Calculated properties

Formula & Space group & Method & Atomic volume [Å^3/atom] \\
\hline
RuNb$_3$ & No. 12 & r²SCAN & 16.7 \\